Calculated properties

Compound & Space group & Theory & Remark & ZrTiCoPd–ZrTiMnPd mixing energy (P4mm endmembers as reference) [meV/atom] \\
\hline
CoMn$_{2}$Pd$_{3}$Ti$_{3}$Zr$_{3}$ & No. 35 & DFT (LDA) & doubtful: it includes the strain energy of another functional's geometry & 8.27 \\